Al6Cu2AgNi(010) surface (space group #8), 8.2 Å thick layer / HSE06 (remark: doubtful: it includes the strain energy of another functional's geometry) / surface energy: 1.14 J m-2